{"formula": "titanium trialuminide", "sg": "I4/mmm, #139", "case": "Al interstitial, D022 structure", "xc": "r2SCAN + transition-state theory with r2SCAN vibrations", "remark": "this method missed its lab check on diffusion in compounds", "log10 of the defect's own diffusion coefficient in cm²/s at 300 °C (along c)": -15.1}
{"formula": "zirconium monosilicide", "sg": "Cmcm, #63", "case": "Zr interstitial", "xc": "r2SCAN + transition-state theory with r2SCAN vibrations", "remark": "this method missed its lab check on diffusion in compounds; its lowest form is Zr on Si's site plus Si interstitial; a lower path may exist", "log10 of the defect's own diffusion coefficient in cm²/s at 300 °C (along a)": -14.6}
{"formula": "Al vacancy on Al/Mo-terminated A15 Mo3Al(100)", "case": "ideal cut, lowest-energy termination", "xc": "PBEsol + transition-state theory with r2SCAN vibrations", "remark": "the same calculation in r2SCAN missed its lab check on pure metals' adatoms; a lower path may exist; this ideal face wouldn't be stable in equilibrium", "log10 of the defect's own diffusion coefficient in cm²/s at 300 °C (along the faster of two perpendicular surface axes)": -18.8, "log10 of the surface mass-transport diffusivity δD in cm³/s at 100 °C (along the faster of two perpendicular surface axes, stoichiometric crystal)": -68.9, "log10 of the surface mass-transport diffusivity δD in cm³/s at 300 °C (along the faster of two perpendicular surface axes, stoichiometric crystal)": -47.3, "log10 of the surface mass-transport diffusivity δD in cm³/s at 400 °C (along the faster of two perpendicular surface axes, stoichiometric crystal)": -41.3}
{"formula": "RuAl", "sg": "Pm-3m", "case": "interstitial Al", "xc": "r2SCAN + transition-state theory with r2SCAN vibrations", "remark": "this method missed its lab check on diffusion in compounds; its lowest form is Al on Ru's site plus Ru interstitial; a lower path may exist; uses lower magnetic states in which it wasn't relaxed", "log10 of the defect's own diffusion coefficient in cm²/s at 300 °C": -7.0}